First-principles data

Pt(111) with 0.9 Cl per nm² on its terrace, etch step *PtCl2 + *Cl → PtCl3(g) (the Pt is an adatom, and takes Cl from the terrace), 1.07 nm² cell
functional: rev-vdW-DF2//r²SCAN+rVV10
remark: not checked against measurements; its electronic state is in doubt
ΔE_rxn (to adsorbed products): -0.02 eV

electron-induced ion-pair dissociation of gaseous Rh(SiH3)(CO)2 into SiH3⁺ and Rh(CO)2⁻
functional: ωB97M-V//ωB97X-D3(BJ)
remark: not checked against measurements
thermochemical threshold at 0 K: 9.07 eV

(2×2)-O_hcp/Ru(0001) at θ_O = 0.25, surface Ru atom (bonded to O and 9 Ru, and to O of the adsorbate; 1.1 Å below the adsorbate-free surface's top heavy atom; one of 2 alike) beside intact adsorbed hexafluoroacetylacetone (enol), areal coverage of 0.99 per square nanometer
functional: r²SCAN ΔSCF on r²SCAN+rVV10 geometries
remark: its lab check passed, but had no case like this
Ru 3d5/2 core-electron binding energy (CEBE) from E_F on a scale anchored to one measured line: 280.22 eV
Ru 3d5/2 chemical shift referenced to the substrate's own Ru 3d5/2 line: 0.22 eV
initial-state Ru 3d5/2 chemical shift referenced to the substrate signal: 0.26 eV
final-state (screening) contribution to the Ru 3d5/2 binding energy shift from the substrate line: -0.04 eV

diamond cubic Si, pair made of an interstitial C atom and an interstitial N atom, charge state 0, Cs symmetry
functional: PBEsol at r²SCAN's lattice
mean N–Si distance over 3 neighbors of the defect N atom in a 64-site cell with one k-point: 1.751 Å
mean C–Si distance over 3 neighbors of the defect C atom in a 64-site cell with one k-point: 1.811 Å

Ga-doped polar orthorhombic Hf0.5Zr0.5O2 (Pca2₁) with Ga on 18.8% of cation sites and charge-compensating vacancies on 4.69% of O sites, σ = 0, Hf13Zr13Ga6O61 SQS (one configuration), lowest path found for P reversal of 32 f.u., no constraint on the path
functional: r2SCAN meta-GGA
remark: not checked against measurements
barrier height for polarization switching: 80.9 meV per formula unit

β-ZrSi (Cmcm), (001) surface orientation, in-plane transport direction orthogonal to [100], no grain boundaries, purely diffuse surface scattering
functional: r²SCAN + a Boltzmann size-effect model
remark: not checked against measurements; its bulk resistivity comes from a calculation that missed its lab check
thin-film resistivity at 295 K and 5 nm thickness: 31.1 micro-ohm cm
thin-film resistivity at 295 K and 10 nm thickness: 23.0 micro-ohm cm
thin-film resistivity at 295 K and 20 nm thickness: 18.5 micro-ohm cm

H_i in a-In-Zn-O (In:Zn = 5:1), 174-atom cell, configuration 4, Fermi energy at the conduction band edge, ½H2 reference
functional: DD-PBE0
remark: a learned potential made the glass; not checked against measurements
minimum formation energy among the sites for charge +1: -1.41 eV
defect formation energy at the lowest-energy site (q = -1, only the hydride counted for q = -1): 0.83 eV

the reactant complex of the gas-phase ligand exchange MoH2Cp2 + Zn(C2H5)2 → MoH(C2H5)Cp2 + ZnH(C2H5), singlet
functional: r²SCAN-D4//ωB97X-D3(BJ)
remark: not checked against measurements
enthalpy minus the summed enthalpies of the isolated reactants, all at 298 K: -41.3 kJ/mol

MgF(OH) → Mg(OH) + F (gas phase)
functional: r²SCAN-D4//ωB97X-D3(BJ)
remark: not checked against measurements
bond cleavage energy at 0 K: 5.91 eV

gaseous HfF2Cl⁻, singlet, anion of: chlorodifluorohafnium
functional: ωB97X-D3(BJ)
ZPE: 0.108 eV

the reaction AlH(Me-amd)* → AlH* + Me-amd* on Al/Rh-terminated RhAl(110), Me-amd: N,N'-dimethylacetamidinate
functional: harmonic transition-state theory on r²SCAN+rVV10//rev-vdW-DF2
remark: the same calculation in rev-vdW-DF2 missed its lab check on barriers; a much lower path may exist; DFT didn't follow the whole path
log10(k_f/s⁻¹) at 200 °C: -13.4
log10(k_f/s⁻¹) at 300 °C: -9.3
log10(k_f/s⁻¹) at 400 °C: -6.4
lg(k_rev/s⁻¹) at 300 °C, site-normalised, unit coverages: 1.8

gas-phase dissociative electron attachment e⁻ + Si(NMe2)3(OiPr) → Si(NMe2)3 + OiPr⁻
functional: PBE0-D3(BJ)//ωB97X-D3(BJ)
remark: not checked against measurements
thermochemical threshold at 0 K: 3.35 eV

hydroxylated m-HfO2(-111) with terminal and bridging OH coverages of 2.3 and 2.3 nm⁻², N atom (bonded to H and 2 C; donating an H bond to O) of intact adsorbed pyrrole, areal coverage of 0.76 per square nanometer
functional: PBEsol ΔSCF on r²SCAN+rVV10 geometries
remark: its lab check passed, but had no case like this
N 1s BE (vs. E_vac of the adsorbate-free surface, one-point calibration to experiment): 405.12 eV

gas-phase dissociation GeCl2(NCMe) → GeCl(NCMe) + Cl, NCMe: acetonitrile
functional: CCSD(T)//ωB97X-D3(BJ)
remark: not checked against measurements
bond cleavage energy at 0 K: 4.01 eV

the aqueous cleavage of the Si-Si bond of Si(SiH3)(CH3)(OH)-SiH3 (a cluster model of silicon with carbon) by OH⁻, 3 further explicit waters, etchant at 1 mol/L, associative path
functional: DLPNO-CCSD(T)/CBS//B3LYP-D4 plus ωB97M-V/SMD solvation
remark: this method missed its lab check
relative Gibbs energy of the pre-reactive complex (25 °C, separated reactants as zero): -11.1 kJ/mol
Gibbs free energy of the first transition state (Si-O bond formation and H transfer) relative to the separated reactants at 25 °C: 50.0 kJ/mol
Gibbs free energy at 25 °C of adduct intermediate Int1 referenced to the infinitely separated reactants: 36.8 kJ/mol
G(TS2) − G(separated reactants) for the Si–Si bond-breaking step at 25 °C: 48.3 kJ/mol
G(INT2) − G(separated reactants) at 25 °C (bond broken, new group on the center): -3.0 kJ/mol
relative Gibbs energy of the third transition state (hydrogen transfer, 25 °C, separated reactants = 0): 4.5 kJ/mol

CuAu-I AlGaAs2, Mo incorporated on the Ga sublattice, ordered alloy, under the most favorable growth conditions for the defect, Δμ_Mo = -0.36 eV and Δμ_Ga = -0.65 eV relative to the elemental phases
functional: r²SCAN with HSE06 band edges
remark: not checked against measurements
formation energy (charge +2, Fermi level at VBM): 1.91 eV
formation energy (charge +1, Fermi level at VBM): 1.50 eV
formation energy (charge 0, Fermi level at VBM): 2.57 eV
formation energy (charge -1, Fermi level at VBM): 4.20 eV
formation energy (charge -2, Fermi level at VBM): 6.47 eV
formation energy (charge -3, Fermi level at VBM): 8.89 eV

amorphous InGaZnO4, In atom (with a share of the trapped electrons; neighbours O at 2.15, 2.23, 2.31, 2.31 and 2.34 Å; nearest metal In at 2.81 Å; 2.98 Å from the defect) at interstitial H (charge -1; as a hydroxyl; nearest metals Zn at 2.2 Å, Zn at 2.3 Å, Ga at 2.4 Å, In at 2.7 Å and In at 3.0 Å)
functional: HSE06 ΔSCF on r²SCAN geometries
remark: not checked against measurements; a learned potential made the glass; it may ionize in a larger cell; metals trap two of the electrons, and in HSE06 such forms are almost never as stable as charge +1; includes a lasting rearrangement of the glass; without the cell's charged background, about 0.2 eV higher per unit of positive charge
core-electron binding energy shift ΔCEBE of In 3d from the In mean in the defect-free film: -0.76 eV

SiC (F-43m), Se on Si's site at the antiphase boundary on (110), after sliding sideways from the ideal structure, charge 0
functional: HSE06 on r²SCAN geometries
remark: not checked against measurements; the reference site may not be converged; the charge may not stay on the guest
ΔE_seg (site adjacent to the fault plane, nearest position, negative = segregation favored): -2.080 eV

a-Si3N4 surface bearing 4.3 NH2 groups and 4.3 NH groups per nm², tetrakis(dimethylamido)hafnium adsorbed on a full inhibitor layer of pivalic acid (bound by tBuCOOH + NH2* → C5H9O2* + NH3; 3.4 per nm²), less one molecule per cell,, in-plane cell area 1.16 nm²
functional: transition-state theory on optB88-vdW//r²SCAN+rVV10
remark: not checked against measurements; one patch of a glass that a learned potential made; the slab has a lower form; with estimated vibrations
molecular desorption activation energy from the local Arrhenius slope at 250 °C: 0.96 eV
log10 of the first-order rate constant for molecular desorption in s⁻¹ at 150 °C: 7.6
log10 of the first-order rate constant for molecular desorption in s⁻¹ at 250 °C: 9.8
log10 of the first-order rate constant for molecular desorption in s⁻¹ at 350 °C: 11.3

gaseous Co(OMe), name: methoxocobalt
functional: ωB97M-V//ωB97X-D3(BJ)
remark: a ground state's spin is unsure; spin-contaminated
electronic energy of the quintet relative to the triplet: 0.31 eV

low-quartz SiO2 (0001) surface capped with F at 9.7 atoms per nm², etch step (*O)SiF3 + HF(g) + H2O(g) → *OH + H2O(g) + SiF4(g) (HF breaking the last Si-O back bond, with H2O as the proton's relay; once the site has reacted with 1 HF), A_cell = 1.44 nm²
functional: r²SCAN+rVV10
remark: this method missed its lab check on barriers; a higher saddle may lie on the way; the saddle covers only a later part of the step
reaction barrier measured from the adsorbed initial state: 0.88 eV
saddle-point energy relative to the separated-reactant asymptote: 0.03 eV
overall barrier height (greatest energy of any state above any preceding one, desorption steps included): 1.20 eV

1T-HfS2 (P-3m1), Sb on Hf's site
functional: DD-RSH-CAM
remark: this charge state isn't settled
shortest Sb–S bond length, q = +1: 2.50 Å
off-centre displacement of the Sb atom at charge +1: 0.00 Å
shortest Sb–S bond length, q = -1: 2.61 Å
off-centre displacement of the Sb atom at charge -1: 0.01 Å

amorphous In-Zn oxide (In:Zn = 2:1), In atom (neighbours O at 2.12, 2.14, 2.16 and 2.17 Å; nearest metal In at 3.04 Å; 4.9 Å from the defect) with the most spin in its sphere at an O vacancy holding one H (charge 0; as H on metal; the missing O was bonded to 4 In; nearest metals In at 2.0 Å, In at 2.2 Å, In at 2.2 Å, In at 2.7 Å and Zn at 3.6 Å)
functional: LAK on r²SCAN geometries
remark: not checked against measurements; a learned potential made the glass; it may ionize in a larger cell; the isotropic part lacks core polarization; this form is never the stable one in HSE06
a_iso(¹¹⁵In): 2101 MHz
smallest-magnitude principal value of the ¹¹⁵In hyperfine tensor: 2038 MHz
second-strongest principal hyperfine coupling to the indium-115 nucleus: 2039 MHz
strongest principal hyperfine coupling to the indium-115 nucleus: 2226 MHz

prereaction complex for the ligand exchange Al(CH3)2Cl(g) + AlI3(g) → Al(CH3)ClI(g) + Al(CH3)I2(g), spin singlet
functional: ωB97M-V//ωB97X-D3(BJ)
remark: not checked against measurements
enthalpy minus the summed enthalpies of the isolated reactants, all at 298 K: -118.9 kJ/mol